r2SCAN with spin–orbit coupling gives W3ZrRb2O12 [R-3m, no. 166] a valence spin splitting of 0.00 meV, a valence spin splitting coefficient α of 0.00 eV Å, a conduction spin splitting of 0.00 meV and a conduction spin splitting coefficient α of 0.00 eV Å.
r2SCAN with spin–orbit coupling predicts that C2H10BGa [P2_12_12_1, no. 19] has a valence spin splitting of 0.00 meV and a conduction spin splitting of 15 meV.
r2SCAN with spin–orbit coupling predicts that ScAuBaTe2Se [Cmcm, no. 63] has a valence spin splitting of 0.00 meV, a valence spin splitting coefficient α of 0.00 eV Å, a conduction spin splitting of 0.00 meV and a conduction spin splitting coefficient α of 0.00 eV Å.
r2SCAN with spin–orbit coupling predicts that aluminum tetraoxycarbide [Cmc2_1, no. 36] has a valence spin splitting of 1 meV and a conduction spin splitting of 0.00 meV.
r2SCAN with spin–orbit coupling predicts that V2Cs4Se7 [C2/m, no. 12] has a valence spin splitting of 0.00 meV, a valence spin splitting coefficient α of 0.00 eV Å, a conduction spin splitting of 0.00 meV and a conduction spin splitting coefficient α of 0.00 eV Å.
r2SCAN with spin–orbit coupling predicts that AgTlTeO3 [Iba2, no. 45] has a valence spin splitting of 0.00 meV and a conduction spin splitting of 38 meV.
r2SCAN with spin–orbit coupling gives Ti5Na4O12 [C2/m, no. 12] a valence spin splitting of 0.00 meV, a valence spin splitting coefficient α of 0.00 eV Å, a conduction spin splitting of 0.00 meV and a conduction spin splitting coefficient α of 0.00 eV Å.
r2SCAN with spin–orbit coupling gives CdCs2PH [P2_1/m, no. 11] a valence spin splitting of 0.00 meV, a valence spin splitting coefficient α of 0.00 eV Å, a conduction spin splitting of 0.00 meV and a conduction spin splitting coefficient α of 0.00 eV Å.
r2SCAN with spin–orbit coupling predicts that RbIrS2 [R-3m] has a valence spin splitting of 0.00 meV, a valence spin splitting coefficient α of 0.00 eV Å, a conduction spin splitting of 0.00 meV and a conduction spin splitting coefficient α of 0.00 eV Å.
r2SCAN with spin–orbit coupling gives KYTe2O6 [Pnma, no. 62] a valence spin splitting of 0.00 meV, a valence spin splitting coefficient α of 0.00 eV Å, a conduction spin splitting of 0.00 meV and a conduction spin splitting coefficient α of 0.00 eV Å.
r2SCAN with spin–orbit coupling gives GeH3SBr3 [Pc, no. 7] a valence spin splitting of 5 meV, a valence spin splitting coefficient α of 0.29 eV Å, a conduction spin splitting of 6 meV and a conduction spin splitting coefficient α of 0.18 eV Å.
r2SCAN with spin–orbit coupling gives C3H6N2O [I4_1/a, no. 88] a valence spin splitting of 0.00 meV, a valence spin splitting coefficient α of 0.00 eV Å, a conduction spin splitting of 0.00 meV and a conduction spin splitting coefficient α of 0.00 eV Å.
r2SCAN with spin–orbit coupling predicts that CdGeO3 perovskite [Pnma] has a valence spin splitting of 0.00 meV, a valence spin splitting coefficient α of 0.00 eV Å, a conduction spin splitting of 0.00 meV and a conduction spin splitting coefficient α of 0.00 eV Å.
r2SCAN with spin–orbit coupling gives PbMgCdO4 [Imma] a valence spin splitting of 0.00 meV, a valence spin splitting coefficient α of 0.00 eV Å, a conduction spin splitting of 0.00 meV and a conduction spin splitting coefficient α of 0.00 eV Å.
r2SCAN with spin–orbit coupling predicts that Ba2Ge5Si3O18 [P-6, no. 174] has a valence spin splitting of 1 meV and a conduction spin splitting of 0.00 meV.
r2SCAN with spin–orbit coupling predicts that Cs3AuS2 [R-3c] has a valence spin splitting of 0.00 meV, a valence spin splitting coefficient α of 0.00 eV Å, a conduction spin splitting of 0.00 meV and a conduction spin splitting coefficient α of 0.00 eV Å.
r2SCAN with spin–orbit coupling predicts that WYN3 [Ama2, no. 40] has a valence spin splitting of 10 meV and a conduction spin splitting of 0.00 meV.
r2SCAN with spin–orbit coupling gives SrTlCl3 [Cmcm, no. 63] a valence spin splitting of 0.00 meV, a valence spin splitting coefficient α of 0.00 eV Å, a conduction spin splitting of 0.00 meV and a conduction spin splitting coefficient α of 0.00 eV Å.
r2SCAN with spin–orbit coupling predicts that C8H14O6 [P2_1, no. 4] has a valence spin splitting of 1 meV and a conduction spin splitting of 0.00 meV.
r2SCAN with spin–orbit coupling gives Bi3TaO7 [P-1] a valence spin splitting of 0.00 meV, a valence spin splitting coefficient α of 0.00 eV Å, a conduction spin splitting of 0.00 meV and a conduction spin splitting coefficient α of 0.00 eV Å.
r2SCAN with spin–orbit coupling predicts that MoTlLiO4 [Cm, no. 8] has a valence spin splitting of 18 meV, a conduction spin splitting of 51 meV and a conduction spin splitting coefficient α of 0.38 eV Å.
r2SCAN with spin–orbit coupling predicts that FrAuO2 [Cmcm] has a valence spin splitting of 0.00 meV, a valence spin splitting coefficient α of 0.00 eV Å, a conduction spin splitting of 0.00 meV and a conduction spin splitting coefficient α of 0.00 eV Å.
r2SCAN with spin–orbit coupling predicts that C13H10O4 [P-1] has a valence spin splitting of 0.00 meV, a valence spin splitting coefficient α of 0.00 eV Å, a conduction spin splitting of 0.00 meV and a conduction spin splitting coefficient α of 0.00 eV Å.
r2SCAN with spin–orbit coupling predicts that K2GeF8 [C2/m, no. 12] has a valence spin splitting of 0.00 meV, a valence spin splitting coefficient α of 0.00 eV Å, a conduction spin splitting of 0.00 meV and a conduction spin splitting coefficient α of 0.00 eV Å.
r2SCAN with spin–orbit coupling gives KSr2AcTe4 [P2/m] a valence spin splitting of 0.00 meV, a valence spin splitting coefficient α of 0.00 eV Å, a conduction spin splitting of 0.00 meV and a conduction spin splitting coefficient α of 0.00 eV Å.
r2SCAN with spin–orbit coupling predicts that Ba2BN2Br [R-3m] has a valence spin splitting of 0.00 meV, a valence spin splitting coefficient α of 0.00 eV Å, a conduction spin splitting of 0.00 meV and a conduction spin splitting coefficient α of 0.00 eV Å.
r2SCAN with spin–orbit coupling predicts that C18H12BrN5O [P-1] has a valence spin splitting of 0.00 meV, a valence spin splitting coefficient α of 0.00 eV Å, a conduction spin splitting of 0.00 meV and a conduction spin splitting coefficient α of 0.00 eV Å.
r2SCAN with spin–orbit coupling predicts that LuLiRb2F6 [Fm-3m, no. 225] has a valence spin splitting of 0.00 meV, a valence spin splitting coefficient α of 0.00 eV Å, a conduction spin splitting of 0.00 meV and a conduction spin splitting coefficient α of 0.00 eV Å.
r2SCAN with spin–orbit coupling gives Ba3PtSe2 [Immm] a valence spin splitting of 0.00 meV, a valence spin splitting coefficient α of 0.00 eV Å, a conduction spin splitting of 0.00 meV and a conduction spin splitting coefficient α of 0.00 eV Å.
r2SCAN with spin–orbit coupling gives KBe2GaF8 [C2/m] a valence spin splitting of 0.00 meV, a valence spin splitting coefficient α of 0.00 eV Å, a conduction spin splitting of 0.00 meV and a conduction spin splitting coefficient α of 0.00 eV Å.
r2SCAN with spin–orbit coupling predicts that Al2GaCu3Se6 [C2, no. 5] has a valence spin splitting of 4 meV, a valence spin splitting coefficient α of 0.15 eV Å and a conduction spin splitting of 0.00 meV.
r2SCAN with spin–orbit coupling predicts that C6H12CaO12S2 [P-1] has a valence spin splitting of 0.00 meV, a valence spin splitting coefficient α of 0.00 eV Å, a conduction spin splitting of 0.00 meV and a conduction spin splitting coefficient α of 0.00 eV Å.